Computed values

[r2SCAN+rVV10] Ca₃Si₂P₄ in P2₁/c: total magnetic moment per atom = 0.00 μ_B/atom
[r2SCAN] ZnAu₂SnS₄ in I-42m: total magnetic moment per atom = 0.00 μ_B/atom